First-principles data

r2SCAN predicts that H_i in a-InGaZnO4 (quench rate 270 K/ps) (charge: -1, H–Zn bonds: 1.64 Å and 1.79 Å, nearest O to H: 2.58 Å) (remark: a learned potential made the glass; this method's wavenumbers just missed their lab check) has a highest harmonic vibrational frequency of H of 1534 cm⁻¹ and a net Bader charge of H of -0.44 e.